Formula & Space group & Case & Functional & Remark & Result \\
\hline
ferroelectric LiTaO₃ & - & phosphorus on the tantalum site (PTa), in the growth that favours it most, with chemical potentials relative to the elements of -0.16 eV for P and -1.93 eV for Ta & r2SCAN with HSE06 band edges & not checked against measurements & formation energy in the +4 charge state with the Fermi level at the valence band maximum -3.43 eV; formation energy in the +3 charge state with the Fermi level at the valence band maximum -1.67 eV; formation energy in the +2 charge state with the Fermi level at the valence band maximum -0.27 eV; formation energy in the +1 charge state with the Fermi level at the valence band maximum 1.63 eV; formation energy in the 0 charge state with the Fermi level at the valence band maximum 3.20 eV; formation energy in the -1 charge state with the Fermi level at the valence band maximum 7.60 eV \\
carbon on the oxygen site with added hydrogen near the interface of a-HfO₂ on a-In₃GaZn₂O₈ & - & 0.5 Å into the amorphous In3GaZn2O8 from interface 1 & HSE06 & one site in one model & integrated spin density in charge state 0 1 μB; Hirshfeld spin moment of the C atom carrying the most spin, charge state 0 0.56 μB \\
4H-SiC & P6₃mc & defect pair of chlorine on the carbon site and a silicon-on-carbon antisite (ClC–SiC), 4H polytype, charge +2, spin 1/2, on the hexagonal site of C and the quasi-cubic site of C, about Cs symmetry, nucleus: Si with 3 C at 1.84 Å, 1 Cl at 2.54 Å and 3 Si at 2.62 to 2.64 Å, with the most spin & DD-PBE0 on HSE06 geometries & - & site spin magnetisation (Voronoi-cell integration) 0.316 electrons \\
perovskite SrTiO₃/SrHfO₃ (001) superlattice & - & 2 and 2 cation planes in turn, stress-free, space group Pmc21, pseudocubic axes a ≤ b & LDA & the same calculation in r2SCAN+rVV10 missed its lab check; the cell is polar, so this may be a frozen ferroelectric's response; omits the quantum motion that keeps real SrTiO3 non-polar & a-axis soft-mode frequency 172 1/cm; soft phonon frequency for polarization along b 172 1/cm; ω_soft (E ∥ c) 112 1/cm; relative contribution of the soft mode to the lattice dielectric constant along a 0.10; ratio of the soft-mode dielectric strength to the ionic permittivity along b 0.10; c-axis soft-mode contribution normalized to the c-axis ionic dielectric constant 0.15 \\
TiN & Fm3̄m & ordered Hf-for-Ti substitution (1 per 8 Ti sites), neutral Ti7HfN8 cell of symmetry Fm-3m, in tension along [100], other stresses relaxed & r2SCAN & - & strain energy at 1% tensile strain 1.7 meV per atom; strain energy at 2.5% tensile strain 9.6 meV per atom; strain energy at 5% tensile strain 34.8 meV per atom; strain energy at 7.5% tensile strain 71.4 meV per atom; strain energy at 10% tensile strain 115.5 meV per atom; strain energy at 12.5% tensile strain 163.3 meV per atom \\
two-dimensional MoS₂ monolayer & - & one impact of a neutral 5 eV F atom, incident along the normal, aimed at a point 0.1 Å from the highest Mo atom, on a line that passes 1.77 Å from S at the top and 1.80 Å from S at the top, slab at 0 K, depths below the host's highest atom, negative above it & r2SCAN molecular dynamics & one trajectory, not a mean & kinetic energy carried by the projectile 106.8 fs into the trajectory 0.32 eV; kinetic energy carried by the projectile 251.5 fs into the trajectory 0.09 eV; kinetic energy carried by the projectile 390.4 fs into the trajectory 0.48 eV; kinetic energy carried by the projectile 517.7 fs into the trajectory 0.80 eV; kinetic energy carried by the projectile 661.4 fs into the trajectory 0.25 eV \\
non-crystalline Si₃N₄ with areal densities of 4.3 fluorine atoms/nm² and 4.3 NH groups/nm² & - & etch step (*N)SiF3 + CH3F(g) → *N(CH3) + SiF4(g) (CH3F breaking the last Si-N back bond; once the site has reacted with 2 HF), at the Si that starts bonded to F at 1.57, F at 1.58, F at 1.58 and N at 1.67 Å, whose 1.67 Å bond breaks, 1.16 nm² cell & rev-vdW-DF2//r2SCAN+rVV10 & not checked against measurements; its edge-sharing tetrahedra may be unusually reactive; one patch of a glass that a learned potential made; one site of one small amorphous model; the surface is metastable, as it has a lower form & overall reaction energy (isolated reactants to isolated products) -0.67 eV; reaction energy before product desorption (relative to isolated reactants) -0.94 eV; desorption energy E_des of the volatile product 0.27 eV \\
CH₂ adsorbed on Si-terminated MnP-type RhSi(011) (axes b < a < c) precovered with 15.2 Si per nm² & - & 1.58 nm² cell & optB88-vdW//rev-vdW-DF2 & the same calculation in rev-vdW-DF2 missed its lab check on clean surfaces; an adsorbed state may be short-lived & formation energy ΔE_f with respect to gaseous CH₄ and H₂ 0.17 eV; weakening of adsorption relative to the clean surface (positive if weaker) -0.74 eV \\
a-InGaZnO (In:Ga:Zn = 2:3:1) & - & O atom (neighbours Ga at 1.95 Å (which has 5 O), Zn at 1.99 Å (4 O), In at 2.13 Å (6 O); 3.48 Å from the defect) at an O vacancy (charge 0; the missing O was bonded to 1 In and 2 Ga; nearest metals In at 1.4 Å, Ga at 2.0 Å, Ga at 2.5 Å, Zn at 3.5 Å and Ga at 3.5 Å), 1 eV broadening, energy scale calibrated to ZnO's measured peak & r2SCAN with a full core hole & not checked against measurements; a learned potential made the glass & O K-edge XANES peak height (absolute cross section, peak 1 of 2) 1.35 Mb; O K-edge absorption cross section at the 2nd of 2 peaks 0.52 Mb \\
the reaction Al(N(CH3)2)2* → Al(N(CH3)2)* + N(CH3)2* on Al/Cu-terminated η2-CuAl(001) (axes b < c < a) & - & - & rev-vdW-DF2 & this method missed its lab check; the barrier may be too low, as DFT didn't follow the whole path & E_a from the adsorbed reactant 1.24 eV \\
Fe6 cluster on Mo(110) & - & unreacted with the surface & RPBE & the same calculation in r2SCAN+rVV10 missed its lab check & energy change on going from the flat-lying to the heaped or upright form 1.04 eV \\
ordered Hf₀.₅Zr₀.₅O₂ & P1̄ & silicon on the oxygen site (SiO), an ordered alloy, on the 2i site with 1 Hf + 2 Zr + 1 O neighbours at a mean 2.20 Å & HSE06 & this charge state isn't settled & Si off-site displacement, q = +6 1.58 Å \\
anatase polymorph of TiO₂ with 1 Be and 1 W incorporated substitutionally at Ti sites for every 16 formula units & - & lowest arrangement found, stress-free, space group P1, the ideal anatase cell's axes a ≤ b & LDA & not checked against measurements; the cell is polar, so this may be a frozen ferroelectric's response; includes local shifts around the defects & polarization P from ionic displacements and formal charges 6.0 μC/cm² \\
the aqueous cleavage of the Si-O bond of Si-OH at a corner of the cube Si8O12, whose other corners bear H (a cluster model of SiO2) by water (helped by H3PO4) & - & 3 further explicit waters, etchant at 1 mol/L, an alternative to the lowest path found, associative path & ωB97M-V/SMD//B3LYP-D4 & this method missed its lab check & Gibbs free energy of activation ΔG‡ at 25 °C for the greatest climb from the reactants or any previously reached minimum 86.3 kJ mol⁻¹ \\
W_6 cluster on the clean m-ZrO₂(1̄11) surface & - & unreacted with the surface & rev-vdW-DF2 & the same calculation in r2SCAN+rVV10 missed its lab check; rests on an intact structure that is metastable against reacting with the surface & energy change on going from the flat-lying to the heaped or upright form -1.36 eV \\
sapphire (Al₂O₃) & - & defect pair of hafnium on the aluminum site and magnesium on the aluminum site (HfAl–MgAl), in its lowest form at each charge & HSEsol & the supercell may bias an open shell's anisotropy; not checked against measurements & rate of change of the formation energy with equibiaxial tensile strain in (001), charge +1, Fermi level at the top of the valence band -342 meV/%; strain derivative of the defect formation energy for uniaxial stress along [100] (tensile strain positive), charge state +1, E_F at the VBM, minimum over defect orientations -136 meV/%; max. dE_f/dε over orientations (uniaxial stress ∥ [100], tensile ε > 0, q = +1, E_F = E_VBM) -109 meV/% \\
bromine-passivated Si(100)-2×1 surface with one bromine atom on each dimer atom & - & etch step (*Si)SiBr3 + HF(g) → *SiH + SiBr3F(g) (HF breaking the last Si-Si back bond; once the site has reacted with 2 Br2), 1.18 nm² cell & r2SCAN+rVV10 & includes the strain of a crowded layer; its k-points omit Γ, so the gap may be too wide & theoretical E_g of the thin slab before reaction, surface states included 1.59 eV \\
a-InGaZnO (In:Ga:Zn = 1:3:6) & - & H atom (neighbours Zn at 1.68 Å (which has 4 O), Zn at 1.80 Å (3 O); nearest O at 2.28 and 2.40 Å; H at 1.286 Å) at two interstitial H from a split H2 (charge 0; as one H on metal and a hydroxyl; the metals nearest to either H are Zn at 1.7 Å, Zn at 1.8 Å, Ga at 2.3 Å, Zn at 2.5 Å and In at 2.7 Å) & LAK on r2SCAN geometries & such values missed their lab check, which had only other elements; a learned potential made the glass; the sign means little, as η is near 1 & NQCC C_Q for ²H -0.049 MHz; electric-field-gradient (EFG) asymmetry η 0.88 \\
Pt & Fm3̄m & interstitial phosphorus (Pᵢ), most stable site, P next to 6 Pt, P taken from P2 gas & PBEsol on rescaled r2SCAN geometries & not checked against measurements; run without spin, though r2SCAN would give the crystal moments & solution energy without ZPE correction -0.27 eV; solution energy E_sol with r²SCAN ZPE -0.22 eV \\
monoclinic As₂Se₃ & - & interstitial silver (Agᵢ) & DD-RSH-CAM & a lower state may be missing; less sure for a partly filled d or f shell; this method missed its lab check & (+1/-1) thermodynamic transition level above the valence band edge 1.84 eV; (+1/-1) thermodynamic transition level below the conduction band edge 0.31 eV \\
Al(Me-amd)(C2H5)2 adsorbed on Al/Cu-terminated θ-CuAl2(101) & - & Me-amd: N,N'-dimethylacetamidinate & r2SCAN+rVV10//rev-vdW-DF2 & the same calculation in rev-vdW-DF2 missed its lab check on binding energies & G_ads (harmonic), 10 Pa, 200 °C -0.11 eV; G_ads (harmonic), 10 Pa, 300 °C 0.21 eV; G_ads (harmonic), 10 Pa, 400 °C 0.52 eV \\
gaseous Ir(CH3N(CH3)NH)Cl2 & - & - & ωB97X-D3(BJ) & - & net dipole moment 8.09 D \\
bixbyite In₂O₃ & - & gold on the indium site (AuIn), on the In site with 6 O neighbours at a mean 2.19 Å, net spin 1 μB at charge +1 and 0 μB at charge 0, in a metastable form at charge +1 & HISS & one charge is never the lowest (negative U); such barriers missed their lab check, and real ones can be far lower & classical electron trapping barrier from configuration-coordinate potential energy curves, defect charge +1 before capture 0.17 eV; E_b (Marcus), electron capture, q = +1 0.28 eV \\
a-InGaZnO (In:Ga:Zn = 4:1:1) & - & O atom (bonded to 2 In and 1 Ga; 3.89 Å from the defect) at interstitial H (charge -1; as H on metal; nearest metals Zn at 1.8 Å, In at 1.8 Å, Zn at 3.2 Å, Ga at 3.4 Å and Ga at 3.7 Å) & r2SCAN & such values missed their lab check; a learned potential made the glass; usually not the lowest form at this charge; includes a lasting rearrangement of the glass & C_Q(¹⁷O) 5.42 MHz; electric-field-gradient (EFG) asymmetry η 0.07 \\
amorphous La2O3 & - & reaction La-O + HCl → La-Cl + H-O of one molecule with one La-O bond, at one 2.33 Å bond picked for a low transition state, with the attacked La bonded to 5 O, and the leaving O to 3 La at angles of 104° and 141° to the bond & PBE0-D3(BJ) on r2SCAN+rVV10 geometries & a learned potential made the glass & theoretical band gap at Γ of the host cell before the molecule is added 5.41 eV \\
aqueous reaction Si(NH₂)(OH)₂-NH₂ + HF + HCl (Si–N cleavage, silicon nitride cluster model) & - & 3 further explicit waters, etchant at 1 mol/L, its parts already together, an alternative to the lowest path found, associative path & ωB97M-V/SMD//B3LYP-D4 & this method missed its lab check; ωB97M-V's Si-N barriers are far below those from measured etch rates & Gibbs free energy of activation ΔG‡ at 25 °C for the greatest climb from the reactants or any previously reached minimum 46.6 kJ mol⁻¹ \\
OH-terminated SiO₂(101) (α-cristobalite, single silanols, 4.9 OH nm⁻²) & - & etch step (*CH2)SiF(CH3)2 + H2O(g) → *CH3 + SiF(CH3)2(OH)(g) (H2O breaking the last Si-C back bond), 1.63 nm² cell & r2SCAN+rVV10 & - & bond length d_C–H in the product for the bond formed in the reaction 1.09 Å \\
a-InGaZnO (In:Ga:Zn = 1:3:2) & - & O atom (bonded to 1 In, 2 Ga and 1 Zn; 2.93 Å from the defect) at an O vacancy with one H 3.6 Å away (charge -1; as H on metal; the missing O was bonded to 1 Ga and 3 Zn; the metals nearest to the vacant site are Zn at 1.2 Å, Ga at 1.6 Å, Zn at 2.4 Å, Ga at 3.0 Å and Ga at 3.5 Å) & HSE06 on r2SCAN geometries & such values missed their lab check; a learned potential made the glass; metals trap two of the electrons, and in HSE06 such forms are almost never as stable as charge +1 & C_Q(¹⁷O) -2.50 MHz \\
supported Bi_3 cluster on bare WC(0001), W-terminated & - & lowest form found, unreacted with the surface & RPBE & the same calculation in r2SCAN+rVV10 missed its lab check & binding energy per atom relative to isolated adatoms (positive = bound) 0.06 eV; detachment energy of one atom to an isolated adatom 0.27 eV; average energy per atom needed to remove all atoms of the cluster from the surface to vacuum as free atoms 3.55 eV \\
ferroelectric orthorhombic HfO₂ & - & tungsten on the hafnium site (WHf), net spin 0 μB at charge -4 and 1 μB at charge -5 & HSE06 & one charge is never the lowest (negative U); an unsure charge correction; such energies were too low in their lab check & E_abs for electron photoemission to the conduction band from q = -5 (vertical) 1.22 eV; vertical emission energy for recombination of a valence band hole with the defect in charge state -5 4.87 eV \\
CoFe & Pm3̄m & in tension along [110], other stresses relaxed & PBEsol & - & transverse strain along [001] at 1% tensile strain -0.6 %; transverse strain along [001] at 2.5% tensile strain -1.5 %; transverse strain along [001] at 5% tensile strain -2.8 %; transverse strain along [001] at 7.5% tensile strain -3.9 %; transverse strain along [001] at 10% tensile strain -4.8 %; transverse strain along [001] at 12.5% tensile strain -5.5 % \\
monoclinic P21/c Hf₀.₅Zr₀.₅O₂ with 3.12% cation-site Sr doping and 1.56% of O sites vacant for charge compensation & - & clamped to the polar phase's (001) plane at -2% biaxial strain, in its own lowest orientation, one quasi-random Zr16Hf15SrO63 cell & HSE06 on r2SCAN+rVV10 geometries & not checked against measurements & energy relative to the polar orthorhombic Pca2_1 film -37.1 meV per formula unit \\